Simulation summary

## stack of monoclinic HfO2(010) between Mo(110) electrodes, at interface 2
DFT (r2SCAN) results
remark: one small model of the interface
areal density of Mo-Hf bonds from electrode to oxide: 3.7 per nm²
mean length of Mo-Hf bonds from electrode to oxide: 3.32 Å
areal density of Mo-O bonds from electrode to oxide: 15.0 per nm²
mean length of Mo-O bonds from electrode to oxide: 2.18 Å